Calculated properties

formula & space group & functional & enthalpy of formation [eV/atom] \\
\hline
MgCdZnS3 & P3m1, #156 & PET-MAD-S 1.6 (machine-learned potential) & -1.04 \\